At the HSE06 hybrid DFT level, a (100) slab of Ti₈Si in I4/mmm (8.6 Å film) shows a N(E) within ~0.2 eV of EF of 0.713 states/eV per atom.

According to HSE06 hybrid DFT, a (101) slab of HfTa₂Al₂ in P4/mbm (10.8 Å film) has a N(E) within ~0.2 eV of EF of 0.424 states/eV per atom.

At the r2SCAN meta-GGA level, a (11-20) slab of InTeS₂ in R-3m (7.5 Å film) (remark: doubtful: the k-mesh, or the interpolation on it, may be too coarse) shows a N(E) within ~0.2 eV of EF of 0.277 states/eV per atom.

According to r2SCAN meta-GGA, a (110) slab of Pd₄NiIn₅ in P4/mmm (4.5 Å film) has a N(E) within ~0.2 eV of EF of 0.482 states/eV per atom.